H-covered Si(001)-2×1, strained by −1.5% in its plane, neutral Te atom on Si's site, 2.29 nm² supercell
functional: HSE06-D3(BJ)//r²SCAN+rVV10
remark: r2SCAN+rVV10 missed its lab check; includes a rearrangement of the surface; its electronic state is in doubt
segregation energy from the ninth to the third atomic layer (under a dimer row), negative if favourable: -0.53 eV

adsorbate-free diamond(001)-2×1, neutral Al atom on C's site, 1.01 nm² supercell
functional: rev-vdW-DF2//r²SCAN+rVV10
remark: r2SCAN+rVV10 missed its lab check; includes a rearrangement of the surface; its electronic state is in doubt
segregation energy from the ninth to the third atomic layer (under a dimer row), negative if favourable: -5.13 eV
E(layer 4, under a dimer row) − E(layer 9): -0.41 eV